First-principles data

ordered Ta0.5Nb0.5C (space group No. 123), (110) surface plane, 8.9 Å thin film by DFT (PBEsol) => surface energy 1.78 J m⁻²